Calculated properties

## monoclinic InBr3 (space group C2/m), electron transport
r2SCAN+SOC results
Seebeck coefficient at 300 K (doping 1e+18 per cm³): -445 μV/K
Seebeck coefficient at 300 K (doping 1e+19 per cm³): -266 μV/K
Seebeck coefficient at 300 K (doping 1e+20 per cm³): -152 μV/K
Seebeck coefficient at 300 K (doping 1e+21 per cm³): -57 μV/K

## tetragonal Ba3Sc2F12 (space group P4/mbm), electron transport
r2SCAN+SOC results
remark: The electrons are so heavy that they may hop rather than move in bands, which the calculation assumes
Seebeck coefficient at 300 K (doping 1e+18 per cm³): -726 μV/K
Seebeck coefficient at 300 K (doping 1e+19 per cm³): -527 μV/K
Seebeck coefficient at 300 K (doping 1e+20 per cm³): -330 μV/K
Seebeck coefficient at 300 K (doping 1e+21 per cm³): -143 μV/K

## tetragonal Ba3Ga2O6 (space group I4/mmm), electron transport
r2SCAN+SOC results
Seebeck coefficient at 300 K (doping 1e+18 per cm³): -395 μV/K
Seebeck coefficient at 300 K (doping 1e+19 per cm³): -207 μV/K
Seebeck coefficient at 300 K (doping 1e+20 per cm³): -73 μV/K

## orthorhombic Ag2GeTe2S (space group Cmc21), electron transport
HSE06+SOC results
Seebeck coefficient at 300 K (doping 1e+18 per cm³): -245 μV/K
Seebeck coefficient at 300 K (doping 1e+19 per cm³): -90 μV/K
Seebeck coefficient at 300 K (doping 1e+20 per cm³): -71 μV/K
Seebeck coefficient at 300 K (doping 1e+21 per cm³): -45 μV/K

## weberite-type La3TaO7, hole transport
r2SCAN+SOC results
Seebeck coefficient at 300 K (doping 1e+18 per cm³): 646 μV/K
Seebeck coefficient at 300 K (doping 1e+19 per cm³): 448 μV/K
Seebeck coefficient at 300 K (doping 1e+20 per cm³): 253 μV/K
Seebeck coefficient at 300 K (doping 1e+21 per cm³): 84 μV/K

## cubic Ga3AlSb4 (space group P-43m), hole transport
r2SCAN+SOC results
remark: The undoped crystal's own electrons and holes change the coefficient by 10 μV/K or more up to 10¹⁸ per cm³ at 600 K and up to 10¹⁹ at 900 K, and the second set's often at heavier doping and lower temperature too. Those values, of which some even have their sign reversed, hang on the gap, and on giving electrons and holes the same relaxation time. r2SCAN usually makes a gap too narrow. HSE06 gives these bands a gap of 0.83 eV
Seebeck coefficient at 300 K (doping 1e+18 per cm³): 395 μV/K
Seebeck coefficient at 300 K (doping 1e+19 per cm³): 207 μV/K
Seebeck coefficient at 300 K (doping 1e+20 per cm³): 71 μV/K

## BaPt(SO4)2 (space group C2/m), holes
HSE06+SOC results
remark: The holes are so heavy that they may hop rather than move in bands, which the calculation assumes
Seebeck coefficient at 300 K (doping 1e+18 per cm³): 752 μV/K
Seebeck coefficient at 300 K (doping 1e+19 per cm³): 554 μV/K
Seebeck coefficient at 300 K (doping 1e+20 per cm³): 355 μV/K
Seebeck coefficient at 300 K (doping 1e+21 per cm³): 151 μV/K

## NZP-type CaTi4(PO4)6, electron transport
HSE06+SOC results
remark: The electrons are so heavy that they may hop rather than move in bands, which the calculation assumes
Seebeck coefficient at 300 K (doping 1e+18 per cm³): -796 μV/K
Seebeck coefficient at 300 K (doping 1e+19 per cm³): -597 μV/K
Seebeck coefficient at 300 K (doping 1e+20 per cm³): -399 μV/K
Seebeck coefficient at 300 K (doping 1e+21 per cm³): -197 μV/K

## KMgPO4·H2O (space group Pmn21), holes
HSE06+SOC results
remark: The holes are so heavy that they may hop rather than move in bands, which the calculation assumes
Seebeck coefficient at 300 K (doping 1e+18 per cm³): 861 μV/K
Seebeck coefficient at 300 K (doping 1e+19 per cm³): 662 μV/K
Seebeck coefficient at 300 K (doping 1e+20 per cm³): 464 μV/K
Seebeck coefficient at 300 K (doping 1e+21 per cm³): 267 μV/K

## Ba3SiO5 (space group P-43m), holes
HSE06+SOC results
Seebeck coefficient at 300 K (doping 1e+18 per cm³): 768 μV/K
Seebeck coefficient at 300 K (doping 1e+19 per cm³): 569 μV/K
Seebeck coefficient at 300 K (doping 1e+20 per cm³): 372 μV/K
Seebeck coefficient at 300 K (doping 1e+21 per cm³): 178 μV/K

## columbite-type MgNb2O6, hole transport
HSE06+SOC results
Seebeck coefficient at 300 K (doping 1e+18 per cm³): 734 μV/K
Seebeck coefficient at 300 K (doping 1e+19 per cm³): 536 μV/K
Seebeck coefficient at 300 K (doping 1e+20 per cm³): 342 μV/K
Seebeck coefficient at 300 K (doping 1e+21 per cm³): 168 μV/K

## orthorhombic Hg2TeO3 (space group Pma2), electron transport
HSE06+SOC results
Seebeck coefficient at 300 K (doping 1e+18 per cm³): -498 μV/K
Seebeck coefficient at 300 K (doping 1e+19 per cm³): -304 μV/K
Seebeck coefficient at 300 K (doping 1e+20 per cm³): -131 μV/K
Seebeck coefficient at 300 K (doping 1e+21 per cm³): -36 μV/K

## orthorhombic Ba(NH3)(BH4)2 (space group Pnma), electron transport
r2SCAN+SOC results
Seebeck coefficient at 300 K (doping 1e+18 per cm³): -670 μV/K
Seebeck coefficient at 300 K (doping 1e+19 per cm³): -473 μV/K
Seebeck coefficient at 300 K (doping 1e+20 per cm³): -278 μV/K
Seebeck coefficient at 300 K (doping 1e+21 per cm³): -99 μV/K

## rhombohedral CuTaO3 (space group R-3), hole transport
r2SCAN+SOC results
remark: The undoped crystal's own electrons and holes change the coefficient by 10 μV/K or more up to 10¹⁸ per cm³ at 900 K, and the second set's often at heavier doping and lower temperature too. Those values hang on the gap, and on giving electrons and holes the same relaxation time. r2SCAN usually makes a gap too narrow. HSE06 gives these bands a gap of 2.93 eV; The holes are so heavy that they may hop rather than move in bands, which the calculation assumes
Seebeck coefficient at 300 K (doping 1e+18 per cm³): 857 μV/K
Seebeck coefficient at 300 K (doping 1e+19 per cm³): 659 μV/K
Seebeck coefficient at 300 K (doping 1e+20 per cm³): 460 μV/K
Seebeck coefficient at 300 K (doping 1e+21 per cm³): 262 μV/K

## orthorhombic Rb2Pd(NO2)2Cl2 (space group Cmce), hole transport
r2SCAN+SOC results
Seebeck coefficient at 300 K (doping 1e+18 per cm³): 708 μV/K
Seebeck coefficient at 300 K (doping 1e+19 per cm³): 510 μV/K
Seebeck coefficient at 300 K (doping 1e+20 per cm³): 311 μV/K
Seebeck coefficient at 300 K (doping 1e+21 per cm³): 111 μV/K

## scheelite SrWO4 (space group I41/a), hole transport
r2SCAN+SOC results
Seebeck coefficient at 300 K (doping 1e+18 per cm³): 695 μV/K
Seebeck coefficient at 300 K (doping 1e+19 per cm³): 498 μV/K
Seebeck coefficient at 300 K (doping 1e+20 per cm³): 308 μV/K
Seebeck coefficient at 300 K (doping 1e+21 per cm³): 156 μV/K